Calculated properties

We ran transition-state theory on r²SCAN+rVV10 on HfCl4 adsorbed on a full inhibitor layer of benzotriazole (bound by benzotriazole + OH* → C6H4N3* + H2O; 2.1 per nm²) on OH-terminated amorphous SiO2 (4.1 OH nm⁻²) (cell footprint 1.45 nm²) (remark: not checked against measurements; one patch of a glass that a learned potential made; the slab has a lower form; with estimated vibrations) and found that its activation energy for molecular desorption from the Arrhenius equation at 250 °C is 1.14 eV, its log10(A_des / s⁻¹) for molecular desorption at 250 °C is 17.3, its log10 of the rate coefficient for molecular desorption in s⁻¹ at 150 °C is 3.7, its log10 of the rate coefficient for molecular desorption in s⁻¹ at 250 °C is 6.3 and its log10 of the rate coefficient for molecular desorption in s⁻¹ at 350 °C is 8.1.